1. CuSn(NH3)2(OH)6 (P-1): r²SCAN+rVV10 Cu-projected spin moment magnitude from a calculation with spin-orbit coupling 0.67 Bohr magnetons
2. NaCeIrH6 (F-43m): DFT-r2SCAN Ce-projected spin moment magnitude from a calculation with spin-orbit coupling 1.15 Bohr magnetons
3. Ca2VWO6 (C2/m): r²SCAN+U V-projected spin moment magnitude from a calculation with spin-orbit coupling 1.94 Bohr magnetons
4. Hg3RuO2F6 (P-3m1): r²SCAN+rVV10 Ru-projected spin moment magnitude from a calculation with spin-orbit coupling 1.17 Bohr magnetons
5. MnAuZn2 (I-4m2): DFT-r2SCAN Mn-projected spin moment magnitude from a calculation with spin-orbit coupling 3.98 Bohr magnetons, total spin moment (SOC included) 4.01 μB per formula unit
6. BiNpBr6 (C2/m): r²SCAN+rVV10 Np-projected spin moment magnitude from a calculation with spin-orbit coupling 3.57 Bohr magnetons, total spin moment (SOC included) 3.85 μB per formula unit
7. VCo5Ir6 (Immm): DFT-r2SCAN V-projected spin moment magnitude from a calculation with spin-orbit coupling 0.28 Bohr magnetons, Ir-projected spin moment magnitude from a calculation with spin-orbit coupling 0.13 Bohr magnetons
8. Co3Ir (Imm2): DFT-r2SCAN Co-projected spin moment magnitude from a calculation with spin-orbit coupling 1.94 Bohr magnetons, Ir-projected spin moment magnitude from a calculation with spin-orbit coupling 0.52 Bohr magnetons, total spin moment (SOC included) 5.93 μB per formula unit
9. Cs2PuSe2Cl2 (I4/mmm): r²SCAN+rVV10 Pu-projected spin moment magnitude from a calculation with spin-orbit coupling 3.92 Bohr magnetons, Se-projected spin moment magnitude from a calculation with spin-orbit coupling 0.13 Bohr magnetons, total spin moment (SOC included) 3.85 μB per formula unit
10. CsPb2MnCl8 (P-1): r²SCAN+U+rVV10 Mn-projected spin moment magnitude from a calculation with spin-orbit coupling 3.76 Bohr magnetons
11. Cr2CoPt8 (C2/m): DFT-r2SCAN Cr-projected spin moment magnitude from a calculation with spin-orbit coupling 2.98 Bohr magnetons, Co-projected spin moment magnitude from a calculation with spin-orbit coupling 2.24 Bohr magnetons, Pt-projected spin moment magnitude from a calculation with spin-orbit coupling 0.12 Bohr magnetons
12. In2MoSbO8 (Cmmm): r²SCAN+U Mo-projected spin moment magnitude from a calculation with spin-orbit coupling 0.54 Bohr magnetons
13. Fe2Pd5Pt2 (C2/m): DFT-r2SCAN Fe-projected spin moment magnitude from a calculation with spin-orbit coupling 3.48 Bohr magnetons, Pd-projected spin moment magnitude from a calculation with spin-orbit coupling 0.29 Bohr magnetons, Pt-projected spin moment magnitude from a calculation with spin-orbit coupling 0.35 Bohr magnetons, total spin moment (SOC included) 8.78 μB per formula unit
14. VNi4Pt (F-43m): DFT-r2SCAN V-projected spin moment magnitude from a calculation with spin-orbit coupling 0.46 Bohr magnetons, Ni-projected spin moment magnitude from a calculation with spin-orbit coupling 0.40 Bohr magnetons, total spin moment (SOC included) 1.04 μB per formula unit
15. CsLiPaS3 (Cmcm): r²SCAN+rVV10 Pa-projected spin moment magnitude from a calculation with spin-orbit coupling 0.85 Bohr magnetons
16. EuZn2Sn2 (P21/m): DFT-r2SCAN Eu-projected spin moment magnitude from a calculation with spin-orbit coupling 6.88 Bohr magnetons